When a (0001) slab of ZrLi2N2 (P-3m1) is calculated with DFT-LDA, the ionisation energy is 2.6 eV.
When a (110) slab of Zn2CdMgO4 (Pmn21) is calculated with r²SCAN, the ionisation energy is 6.0 eV.
We ran r2SCAN+rVV10 on a (110) slab of In3PS3 (Pmn21) and found that its ionisation energy is 6.3 eV.
We ran r²SCAN on a (11-20) slab of IrCd3O6 (R-3) and found that its ionisation energy is 5.5 eV.
We ran GGA-PBEsol on a (001) slab of Ti2CaO5 (Pmmn) and found that its ionisation energy is 5.5 eV.
When a (10-14) slab of MgSnB2O6 (R-3) is calculated with r²SCAN, the ionisation energy is 7.1 eV.
When a (010) slab of wurtz-stannite SnCdLi2S4 is calculated with r²SCAN, the ionisation energy is 6.3 eV.
We ran r²SCAN on the (01-12) surface of ZnTiF6 (R-3) and found that its ionisation energy is 9.9 eV.
When the (100) surface of SrCaSn (Pnma) is calculated with r2SCAN+rVV10, the ionisation energy is 2.4 eV.
We ran r2SCAN+rVV10 on a (11-1) slab of Pb2Cs2Te3 (C2/c) and found that its ionisation energy is 3.7 eV.
When the (101) surface of BiScO4 (P2/c) is calculated with r²SCAN, the ionisation energy is 6.0 eV.
When the (100) surface of Sm4PdO7 (P-1) is calculated with r²SCAN (remark: 4f levels left out), the ionisation energy is 5.0 eV.
When a (001) slab of Sn5Se7 (P21/m) is calculated with r²SCAN, the ionisation energy is 5.4 eV.
When the (110) surface of chalcopyrite ZnSiP2 (I-42d) is calculated with r²SCAN, the ionisation energy is 5.8 eV.
When a (10-14) slab of BiAlB2O6 (R-3) is calculated with r²SCAN, the ionisation energy is 6.7 eV.
We ran r²SCAN on a (01-12) slab of Mn2La3Sb3O14 (R-3m) and found that its ionisation energy is 3.1 eV.
When a (210) slab of PdErP (Pnma) is calculated with r²SCAN (remark: 4f levels left out), the ionisation energy is 3.8 eV.
When a (01-18) slab of SnPb3Te4 (R-3m) is calculated with r2SCAN+rVV10, the ionisation energy is 4.6 eV.
We ran r2SCAN+rVV10 on a (100) slab of As2Se2S (Pnma) and found that its ionisation energy is 5.3 eV.
When a (100) slab of Al2Mg3N4 (C2/c) is calculated with r²SCAN, the ionisation energy is 3.6 eV.
When a (100) slab of rocksalt YN (Fm-3m) is calculated with r2SCAN+rVV10, the ionisation energy is 3.4 eV.
We ran r²SCAN on a (111) slab of TiMgHo2O6 (P21/c) (remark: 4f levels left out) and found that its ionisation energy is 6.6 eV.
When a (010) slab of Sr5Ba2B4S13 (C2/c) is calculated with r2SCAN+rVV10, the ionisation energy is 4.9 eV.
We ran r2SCAN+rVV10 on a (001) slab of VS3 (P21/m) and found that its ionisation energy is 5.2 eV.
When a (100) slab of CdCu2GeTe2S2 (C2) is calculated with r²SCAN, the ionisation energy is 4.9 eV.
When the (100) surface of Ba2Mg3F10 (C2/m) is calculated with r²SCAN, the ionisation energy is 8.1 eV.
We ran r2SCAN+rVV10 on a (10-10) slab of Al3LuC3 (P63/mmc) and found that its ionisation energy is 4.0 eV.
We ran r²SCAN on a (100) slab of Zn2SiSe4 (I-4) and found that its ionisation energy is 5.6 eV.
When a (100) slab of Bi2Ba2O5 (P21/c) is calculated with r2SCAN+rVV10, the ionisation energy is 5.0 eV.
We ran r²SCAN on a (010) slab of Li2Si2O5 (Ccc2) and found that its ionisation energy is 6.6 eV.
When the (100) surface of Ag2SnTe2S (Cmc21) is calculated with r²SCAN, the ionisation energy is 5.1 eV.
When the (10-14) surface of Sr2SeS (R-3m) is calculated with r²SCAN, the ionisation energy is 4.7 eV.